{"compound": "additional Cl atom in a-Ti42Si8N50", "system": "in one cell, at the highest saddle of the easiest endless path, with nearby atoms Ti 2.24, Ti 2.37, Si 2.44, Ti 2.47, N 2.57 Å away, without zero-point energy", "method": "PBEsol on rescaled r²SCAN geometries", "remark": "not checked against measurements; for H in metallic glasses such barriers are mostly above the measured ones; a learned potential made the glass", "activation energy of permeation (per atom, from Cl2 gas) [eV]": 1.77}
{"compound": "additional N atom in a-Ta2N", "system": "in one cell, at the highest saddle of the easiest endless path, with nearby atoms Ta 2.00, Ta 2.03, Ta 2.18, Ta 2.22, Ta 2.54 Å away, without zero-point energy", "method": "r2SCAN meta-GGA", "remark": "not checked against measurements; exchange with the host's own atoms wasn't searched, and may be easier; for H in metallic glasses such barriers are mostly above the measured ones; a learned potential made the glass", "activation energy of permeation (per atom, from N2 gas) [eV]": -0.52, "activation energy of diffusion [eV]": 2.15}
{"compound": "additional F atom in a-Ta4N5", "system": "in one cell, at the highest saddle of the easiest endless path, with nearby atoms Ta 2.00, Ta 2.15, N 2.16, N 2.21 Å away, without zero-point energy", "method": "r2SCAN meta-GGA", "remark": "not checked against measurements; for H in metallic glasses such barriers are mostly above the measured ones; a learned potential made the glass", "activation energy of permeation (per atom, from F2 gas) [eV]": -1.29, "activation energy of diffusion [eV]": 3.08}
{"compound": "additional C atom in a-WSi2", "system": "in one cell, at the highest saddle of the easiest endless path, with nearby atoms Si 1.84, Si 1.85, Si 1.89, Si 2.33, W 2.58 Å away, without zero-point energy", "method": "r2SCAN meta-GGA", "remark": "not checked against measurements; for H in metallic glasses such barriers are mostly above the measured ones; a learned potential made the glass", "activation energy of permeation (per atom, from diamond) [eV]": 2.36, "activation energy of diffusion [eV]": 1.92}